Simulation summary

* Hf3C2 in P4/mbm: MS1 volume 13.3 Å³ per atom